Computed values

## Co2PdSn4 [R-3m, #166], +2.25% (0001) biaxial strain, out-of-plane dimension fixed
DFT (PBEsol) results
average DOS within approximately ±0.2 eV of the Fermi level: 0.662 states/eV per atom
E_strained − E_unstrained: 14.88 meV per atom
mean in-plane normal stress in the tension-positive convention: 5.352 GPa

## Cd2Zn3SeTe4 [R3m, #160]
PET-OMAD-S+D3(BJ) (machine-learned potential) results
E_form: -0.33 eV/atom

## V3S5Se [P3m1, #156], using the Mo3S5Se cell parameters
rVV10 results
remark: without LO-TO splitting
top zone-centre optical mode: 398 cm⁻¹

## Mg3AgAl3Ge2 [P-62m, #189]
PET-MAD-S 1.6 (machine-learned potential) results
volume: 18.1 Å³ per atom

## ordered Mg0.5Zn1.5Pd [P6/mmm, #191]
rev-vdW-DF2 results
volume: 16.2 Å³ per atom

## CdZnSi2P4 [I-4, #82]
AM05 results
hole eff. mass (directional harmonic avg.): 0.339 m_0

## Nb2CuCS2 [P3m1, #156], 5 GPa
r2SCAN meta-GGA results
calculated band gap: 0.00 eV

## MgYRhCu [F-43m]
PET-OMat-S (machine-learned potential) results
shear modulus (VRH average): 21.89 GPa
E_Hill: 60.63 GPa
elastic stiffness constant C11: 112.0 GPa
elastic stiffness constant C12: 75.58 GPa
elastic stiffness constant C44: 24.74 GPa
Poisson's ratio from the Hill-averaged bulk and shear moduli: 0.385

## beta-tellurium trioxide, uniaxially strained by -0.8% along [0001]
GW (G₀W₀@HSE06) results
calculated E_g (direct): 4.000 eV

## Al4PN2Sb [P-4m2]
r2SCAN meta-GGA results
average DOS within approximately ±0.2 eV of the Fermi level: 0.197 states/eV per atom

## K4Pb2BiSb3 [Cm, #8]
vdW-DF2 results
volume: 45.6 Å³ per atom

## Rh2Au3 [I4/mmm]
DFT (PBEsol) results
remark: doubtful: two programs disagree under PBEsol
net spin moment: 0.22 Bohr magnetons per atom